RbK3O4 (No. 5) | r²SCAN+rVV10 | E_f: -1.2 eV/atom